crystal & symmetry & functional & E$_{f}$ [eV atom⁻¹] \\
\hline
rhombohedral intermetallic HfNi$_{3}$Cu$_{2}$ & R3m & DFT-r2SCAN & -0.30 \\